DFT results

| compound | space group | case | theory | remark | work function [eV] |
|---|---|---|---|---|---|
| V3Ru2Fe2 | - | (0001) thin film, with a thickness of about 12 Å, orientation given in the ordered crystal's own axes | DFT-r2SCAN | doubtful | 4.25 |
| BaAu2Si(110) surface | I4_1/amd, no. 141 | 5.6 Å thick | LAK | - | 3.74 |
| NbW4Mo(100) surface | C2/m, no. 12 | 3.9 Å thick | DFT-PBEsol | - | 4.38 |
| AuAgCu2 | Pmmm | (110) surface, 8.8 Å film | DFT-r2SCAN | - | 4.83 |
| Ni3Al | Pmmn | (100) surface, 4.0 Å film | DFT-HSE06 | - | 4.81 |
| CaBSi | P-6m2 | (11-20) surface, 8.8 Å film | HISS | doubtful | 3.54 |
| La6Co2Pd | P-31m | (11-20) surface, 7.0 Å film | DFT-PBEsol | - | 2.72 |
| W2Mo5(001) surface | I4/mmm, no. 139 | 11.0 Å thick | vdW-DF3-opt1 | - | 4.17 |
| Pd8CuIn2 | - | (100) film, about 13 Å thick (on the ordered crystal's own axes) | DFT-PBEsol | - | 4.46 |
| Sr2LaF8(001) surface | Immm, no. 71 | 12.1 Å thick | DFT-PBEsol | - | 6.29 |
| V11Mo(001) surface | Immm, no. 71 | 12.6 Å thick | DFT-r2SCAN | - | 4.85 |
| TaNb6Mo2(100) surface | C2/m, no. 12 | 19.5 Å thick | DFT-PBEsol | - | 3.90 |